Calculated properties

GGA-PBE run on (11-20)-oriented RbKGeF6 surface (P3m1), 11.7 Å film finished: EA = 2.54 eV